DFT results

| crystal | case | theory | remark | dissociation energy D_0 [eV] |
|---|---|---|---|---|
| gas-phase dissociation Si(allyl)H3⁺ → SiH3⁺ + allyl | - | ωB97M-V//ωB97X-D3(BJ) | not checked against measurements | 2.29 |
| reaction IrOCl2⁺(g) → IrCl2⁺(g) + O(g) | - | ωB97M-V//ωB97X-D3(BJ) | not checked against measurements | 4.25 |
| the gas-phase dissociation SnH2(NH3)⁻ (in loosely held pieces) → SnH(NH3) + H⁻ | - | ωB97M-V//ωB97X-D3(BJ) | not checked against measurements | 2.57 |
| gas-phase dissociation Ru(acac)⁺ → Ru⁺ + acac | acac: acetylacetonato | ωB97M-V//ωB97X-D3(BJ) | not checked against measurements; an atom's spin-orbit lowering may be too small | 3.81 |
| gas-phase dissociation NbEtCl4⁻ → NbCl4 + C2H5⁻ | - | ωB97M-V//ωB97X-D3(BJ) | not checked against measurements | 4.61 |
| the gas-phase dissociation MgCl(OSiMe3)⁺ → Mg(OSiMe3) + Cl⁺ | - | ωB97M-V//ωB97X-D3(BJ) | not checked against measurements | 8.89 |
| the gas-phase dissociation tBuNHNH2⁺ → (CH3)3CNNH2⁺ + H | parent molecule: tert-butylhydrazine | ωB97M-V//ωB97X-D3(BJ) | not checked against measurements | 2.71 |
| gas-phase dissociation WOCl4(SMe2)⁻ → WOCl3(SMe2)⁻ + Cl | - | ωB97M-V//ωB97X-D3(BJ) | not checked against measurements; far from the other functionals | 3.84 |
| gas-phase dissociation SiCl2(thf)⁺ → SiCl2 + THF⁺ | thf: tetrahydrofuran | ωB97M-V//ωB97X-D3(BJ) | not checked against measurements | 2.53 |
| gas-phase dissociation SnMe3(OAc)⁺ → SnMe3⁺ + OAc | - | ωB97M-V//ωB97X-D3(BJ) | not checked against measurements | 2.18 |
| gas-phase dissociation InCl2(NEt2)⁻ → InCl2⁻ + NEt2 | - | ωB97M-V//ωB97X-D3(BJ) | not checked against measurements | 0.85 |
| gas-phase dissociation ZnEt(NHtBu)⁺ → ZnEt + NHtBu⁺ (rearranged) | - | ωB97M-V//ωB97X-D3(BJ) | not checked against measurements | 0.65 |
| gas-phase dissociation ZnEt2(AsH3)⁺ → ZnEt(AsH3) + C2H5⁺ | - | ωB97M-V//ωB97X-D3(BJ) | not checked against measurements | 3.26 |
| gas-phase dissociation Ru(CNMe)⁺ → Ru⁺ + CNMe | CNMe: methyl isocyanide | ωB97M-V//ωB97X-D3(BJ) | not checked against measurements; unsure, as CCSD(T) disagrees; an atom's spin-orbit lowering may be too small | 2.52 |
| reaction RuHF2⁺(g) → RuHF⁺(g) + F(g) | - | ωB97M-V//ωB97X-D3(BJ) | not checked against measurements | 3.12 |
| the gas-phase dissociation GeCl3(StBu)⁺ → GeCl2(StBu)⁺ + Cl | - | ωB97M-V//ωB97X-D3(BJ) | not checked against measurements | 2.03 |
| the gas-phase dissociation TaCl5(NMe3)⁺ (in loosely held pieces) → TaCl5 + NMe3⁺ | - | ωB97M-V//ωB97X-D3(BJ) | not checked against measurements | 0.41 |
| the gas-phase dissociation InCl(OH2)⁺ → In(OH2) + Cl⁺ | - | ωB97M-V//ωB97X-D3(BJ) | not checked against measurements | 9.06 |
| gas-phase dissociation B(OiPr)⁺ → B⁺ + OiPr | - | ωB97M-V//ωB97X-D3(BJ) | not checked against measurements | 6.01 |
| gas-phase dissociation MoO2(acac)2⁻ → MoO(acac)2 + O⁻ | acac: acetylacetonato | ωB97M-V//ωB97X-D3(BJ) | not checked against measurements; far from the other functionals | 4.87 |
| gas-phase unimolecular decomposition of the MoCl4(OH) cation to the MoCl4 cation and neutral OH | - | ωB97M-V//ωB97X-D3(BJ) | not checked against measurements | 2.14 |
| gas-phase dissociation ZnEt(CF3)⁺ → Zn(CF3) + C2H5⁺ | - | ωB97M-V//ωB97X-D3(BJ) | not checked against measurements | 1.69 |
| the gas-phase dissociation Si(O)Me2⁺ → SiMe2 + O⁺ | - | ωB97M-V//ωB97X-D3(BJ) | not checked against measurements | 10.93 |
| gas-phase dissociation InCl(NEtMe)⁻ → In(NEtMe)⁻ + Cl | - | ωB97M-V//ωB97X-D3(BJ) | not checked against measurements | 4.88 |
| gas-phase dissociation AlH2(NHtBu)⁻ → AlH(NHtBu) + H⁻ | - | ωB97M-V//ωB97X-D3(BJ) | not checked against measurements; the ion is at best metastable | 2.75 |
| gas-phase dissociation SiMeEt⁺ → SiMe + C2H5⁺ | - | ωB97M-V//ωB97X-D3(BJ) | not checked against measurements | 3.40 |
| the gas-phase dissociation ScMe2(OH)⁻ → ScMe(OH)⁻ + CH3 | - | ωB97M-V//ωB97X-D3(BJ) | not checked against measurements | 2.68 |
| gas-phase dissociation Sb(NMe2)3⁺ → Sb(NMe2)2 + NMe2⁺ | - | ωB97M-V//ωB97X-D3(BJ) | not checked against measurements; a ground state's spin is unsure; the ion is taken intact, though it has a lower isomer | 4.04 |
| dissociation of gaseous BH3(AsH3)⁺ into BH2(AsH3) and H⁺ | - | ωB97M-V//ωB97X-D3(BJ) | not checked against measurements | 8.02 |
| gas-phase dissociation Ta(NtBu)(NEt2)⁺ (rearranged) → Ta(NEt2)⁺ (rearranged) + NtBu | - | ωB97M-V//ωB97X-D3(BJ) | not checked against measurements; a ground state's spin is unsure | 6.44 |
| unimolecular decomposition of the isolated SnH(OH)3 cation to SnH(OH)2 + OH⁺ | - | ωB97M-V//ωB97X-D3(BJ) | not checked against measurements | 6.51 |
| gas-phase fragmentation [CrH2]⁺ (rearranged structure) → [CrH]⁺ + H | - | ωB97M-V//ωB97X-D3(BJ) | not checked against measurements | 3.26 |